{"formula": "Ga3AsSb2", "sg": "Cc", "case": "Cc order", "xc": "GGA-PBEsol", "atomic volume [Å^3/atom]": 26.6}